Calculated properties

Compound	Symmetry	System	Functional	Density of states within about 0.4 eV of the Fermi energy [states/eV per atom]	net spin magnetic moment per cell [μ_B]	Maximum spin magnetic moment on a single atom [μ_B]
trigonal Ti<sub>2</sub>Mo<sub>2</sub>CN<sub>3</sub>	No. 156	Sn incorporated on the Ti sublattice (next to 3 C and 3 N), 1-in-8 replacement	DFT-PBEsol	0.421	0.000	0.000